adsorbate-free Ru (0001) facet, surface Ru atom (bonded to 9 Ru, and to F of the adsorbate; level with the adsorbate-free surface's top heavy atom; one of 3 alike) beside reacted SF4 (split into F3S (on Ru) and F (on Ru)), adsorbed at an areal density of 0.99/nm² | r2SCAN on r2SCAN+rVV10 geometries (remark: other products may be lower) | net Bader charge of the ruthenium atom in the ground state: 0.14 e | final-state Bader charge of Ru, including the core-hole charge: -0.14 e